Simulation summary

Formula  Case  Method  Remark  E_seg vs. substitutional solute in bulk Mo (E_seg < 0: segregation favored) [eV]
Ru at the Σ19 (116)[1-10] symmetric tilt grain boundary in bcc Mo  substituting on the most compressed Mo site, one solute atom per 0.61 nm²  r2SCAN  this method missed its lab check  -1.17